First-principles data

In experiments on GeO2 (P3221), the band gap is 6.6 eV (hexagonal, quartz type). When α-quartz GeO₂ is calculated with LDA, the calculated band gap is 3.3 eV.